| Compound | Symmetry | Case | Method | Remark | Result |
|---|---|---|---|---|---|
| aqueous conversion of [Mg(C2H6O7P2)(H2O)4] (octahedral, singlet, ligand bound by 2 phosphoryl O, protonated at alcohol O and phosphoryl O ×2) to [Mg(C2H6O7P2)(H2O)3] (octahedral, singlet, ligand bound by 1 alcohol OH and 2 phosphoryl O, protonated at coordinated alcohol O and phosphoryl O ×2) | - | balanced by liquid water; ligand, in any protonation state: 1-hydroxyethane-1,1-diphosphonate | PBE0-D3(BJ)/SMD//B3LYP-D4 with no outer waters | not checked against measurements | standard Gibbs energy change at 25 °C 5.3 kJ/mol |
| Mo–F bond scission of MoF* to Mo* + F* over Mo(111) | - | - | r2SCAN+rVV10//rev-vdW-DF2 | the same calculation in rev-vdW-DF2 missed its lab check | activation barrier from the adsorbed reactant 0.60 eV |
| amorphous In-Ga-Zn-O (In:Ga:Zn = 5:1:6) | - | O atom (of those within 4 Å) whose 1s level changes most at an O vacancy (charge 0) | LAK ΔSCF on r2SCAN geometries | not checked against measurements; a learned potential made the glass; some sites may ionize in a larger cell; some sites include a lasting rearrangement of the glass | core-level O 1s binding-energy shift (relative to its element's mean in the defect-free film, mean over 15 sites) 0.06 eV; core-level O 1s binding-energy shift (relative to its element's mean in the defect-free film, lowest of 15 sites) -1.30 eV; core-level O 1s binding-energy shift (relative to its element's mean in the defect-free film, highest of 15 sites) 0.85 eV; scatter (1σ) of the core-level O 1s binding-energy shift (over 15 sites) 0.51 eV |
| a-InZnO (In:Zn = 1:3) | - | In atom (bonded to 6 O; 3.95 Å from the defect) at an O vacancy (charge 0; the missing O was bonded to 2 In and 2 Zn; nearest metals Zn at 1.6 Å, Zn at 1.8 Å, In at 1.9 Å, In at 2.8 Å and Zn at 2.9 Å) | r²SCAN | such values missed their lab check, which had only other elements; a learned potential made the glass; the sign means little, as η is near 1 | quadrupole coupling C_Q of ¹¹⁵In 162 MHz; field-gradient asymmetry η 0.93 |
| Sc3OsC4 | Immm | r2SCAN-optimized geometry with lattice parameters a < b < c | LAK + Boltzmann transport with a constant mean free path | not checked against measurements | transverse orbital magnetoresistance Δρ/ρ (averaged over three axes, with field times mean free path at 100 T nm) 0.55 %; transverse orbital magnetoresistance Δρ/ρ (averaged over three axes, with field times mean free path at 1000 T nm) 31 %; longitudinal orbital magnetoresistance Δρ/ρ (averaged over three axes, with field times mean free path at 100 T nm) 0.11 %; longitudinal orbital magnetoresistance Δρ/ρ (averaged over three axes, with field times mean free path at 1000 T nm) 4.4 % |
| transition state in the aqueous cleavage of the Ga-O bond of Ga(OH)2(H2O)-OZn(OH)(H2O)2 (a cluster model of an oxide of In, Ga, Zn or Sn, such as IGZO or ITO) by water | - | 3 further explicit waters, in pure water, hydrolysis; at this point: Ga-O breaks | ωB97M-V/SMD//B3LYP-D4 | - | Ga-O Wiberg bond order (bond to the leaving group) 0.17; intrinsic atomic orbital charge on the central Ga 1.30 e; intrinsic atomic orbital charge on the leaving O -1.08 e |
| tetragonal (P42/nmc) ZrO2 with Ge on 6.25% of the cation sites | - | clamped to the polar phase's (001) plane at -3% biaxial strain, in its own lowest orientation, one quasi-random Zr30Ge2O64 cell | GGA-PBEsol | the same calculation in r2SCAN+rVV10 missed its lab check | mean static permittivity (at fixed strain) 37.0; static permittivity normal to the film (at fixed strain, with its fourfold axis along the film's normal) 19.3; lowest principal static permittivity (at fixed strain) 19.2; middle principal static permittivity (at fixed strain) 41.0; highest principal static permittivity (at fixed strain) 50.6 |
| otherwise H-terminated Si(110) | - | reaction SiCl4(g) → SiCl3* + Cl* (dissociative adsorption) at two bonded surface atoms (bare Si and bare Si), periodic surface cell, 1.25 nm² | transition-state theory on HSE06-D3(BJ)//r2SCAN+rVV10 | r2SCAN+rVV10 missed its lab check on barriers | log10 of the rate of crossing the barrier in s⁻¹ (from the gas at 1 Torr, per free site, 400 °C) 1.9; log10 of the rate of crossing the barrier in s⁻¹ (from the gas at 1 Torr, per free site, 600 °C) 1.9; log10 of the rate of crossing the barrier in s⁻¹ (from the gas at 1 Torr, per free site, 800 °C) 1.8; log10 of the rate of crossing the barrier in s⁻¹ (from the gas at 1 Torr, per free site, 1000 °C) 1.9; log10 of the rate constant of crossing the barrier in s⁻¹ (from the adsorbed state, 400 °C) 9.1; log10 of the rate constant of crossing the barrier in s⁻¹ (from the adsorbed state, 600 °C) 9.7 |